orthorhombic MgGeN2 by PW91 (remark: doubtful: it includes the strain energy of another functional's geometry) → formation enthalpy -0.69 eV atom⁻¹
Hf2TiSnO8 in Immm by optB88-vdW → hole eff. mass (directional harmonic avg.) 1.910 mₑ
stannite-type Cu2FeGeS4, neutral Ge-site vacancy, relative to the pure elements, supercell of 32 atoms by PET-OMat-S (machine-learned potential) (remark: not the ground state) → defect formation energy 1.59 eV
tetragonal InPS4 in I-4, neutral In-site vacancy, relative to the pure elements, supercell of 30 atoms by PBEsol+D3(BJ) (remark: doubtful: it includes the strain energy of another functional's geometry) → defect formation energy 4.11 eV